First-principles data

| formula | case | method | remark | quadrupole coupling C_Q of ¹¹⁵In [MHz] |
|---|---|---|---|---|
| amorphous InGaZnO4 (cooled at 3 K/ps) | In atom (bonded to 5 O at 2.07 to 2.17 Å), defect-free, quenched sample 7 | LAK on r²SCAN geometries | such values missed their lab check, which had only other elements; a learned potential made the glass | -135 |